Computed values

compound, symmetry, case, theory, remark, result
tungsten telluride, -, "2D slab, under an in-plane biaxial strain of +3%", Stillinger-Weber (force field), -, "energy relative to the unstrained cell 20.23 meV/atom; mean in-plane stress, positive in tension 2.761 N/m"
grattarolaite (Fe3PO7), -, "(0001) biaxial strain, ε = -1.5%", PET-OMat-S (machine-learned potential), not the ground state, "energy relative to the unstrained cell 2.811 meV/atom; mean in-plane stress, positive in tension -2.509 GPa"
copper zinc tin sulfide, I-42m, "(110) in-plane biaxial strain of +2.25%, no out-of-plane cell relaxation", PET-OMat-S (machine-learned potential), -, "energy relative to the unstrained cell 9.788 meV/atom; mean in-plane stress, positive in tension 3.246 GPa"
cadmium metastannate, R32, "(0001) in-plane biaxial strain of +3%, no out-of-plane cell relaxation", PBE+D3(BJ), -, "energy relative to the unstrained cell 25.69 meV/atom; mean in-plane stress, positive in tension 9.524 GPa"
Ba2 F3 N3 Zr2, P4mm, "(001) biaxial strain, ε = -0.5%", PBE, -, "energy relative to the unstrained cell 0.578 meV/atom; mean in-plane stress, positive in tension -0.964 GPa"
Ga3 In1 S1 Se3, P3m1, "(0001) biaxial strain, ε = +1%", PET-OMat-S+D3(BJ) (machine-learned potential), -, "energy relative to the unstrained cell 1.580 meV/atom; mean in-plane stress, positive in tension 1.002 GPa"
stannic oxide, P6_3mc, "(0001) in-plane biaxial strain of +4.5%, no out-of-plane cell relaxation", PBE+D3, -, "energy relative to the unstrained cell 52.90 meV/atom; mean in-plane stress, positive in tension 13.04 GPa"
PbSbAsO6, P312, +2% biaxial strain in the (0001) plane, PBE, -, "energy relative to the unstrained cell 9.375 meV/atom; mean in-plane stress, positive in tension 5.383 GPa"
Sb2STe2, R3m, +1% biaxial strain in the (0001) plane, LDA, -, "energy relative to the unstrained cell 1.480 meV/atom; mean in-plane stress, positive in tension 0.831 GPa"
Mo1 O6 W1, -, "2D slab, uniaxially strained by +2.4% along a shortest lattice vector", MACE-MPA-0 (machine-learned potential), -, "energy relative to the unstrained cell 5.290 meV/atom; uniaxial stress, positive in tension 3.907 N/m"
NiAs-type PtSn, -, +2% [11-20] uniaxial strain, PET-OMat-S (machine-learned potential), -, "energy relative to the unstrained cell 2.015 meV/atom; uniaxial stress, positive in tension 1.531 GPa"
B2 nickel monoaluminide, -, "(110) biaxial strain, ε = -2%", EAM (force field), -, "energy relative to the unstrained cell 9.996 meV/atom; mean in-plane stress, positive in tension -7.423 GPa"
Mo1 N2 W1, Pmm2, +0.75% [100] uniaxial strain, SevenNet-0 (machine-learned potential), -, "energy relative to the unstrained cell 0.508 meV/atom; uniaxial stress, positive in tension 2.071 GPa"
Ba1 Hf2 O6 Sr1, Fm-3m, "(111) biaxial strain, ε = -0.5%", PET-MAD-S 1.6 (machine-learned potential), -, "energy relative to the unstrained cell 0.693 meV/atom; mean in-plane stress, positive in tension -1.575 GPa"
HfZr4NbN6, Cm, -3% biaxial strain in the (001) plane, PET-MAD-S 1.6 (machine-learned potential), -, "energy relative to the unstrained cell 34.69 meV/atom; mean in-plane stress, positive in tension -16.48 GPa"
C1 Hf5 N4, R-3m, "(0001) biaxial strain, ε = +1.5%", SevenNet-0 (machine-learned potential), -, "energy relative to the unstrained cell 5.935 meV/atom; mean in-plane stress, positive in tension 5.284 GPa"